Calculated properties

## IrGe/InP(001) interface
r²SCAN with HSE06 band edges results
remark: this method failed a lab check: a barrier's change between two contacts on one III–V crystal; this method failed a lab check: a barrier's change between two nitrides or other such compounds on Si or Ge
E$_c$ − E$_F$ at the interface: 0.43 eV
E$_F$ − E$_v$ at the interface: 0.90 eV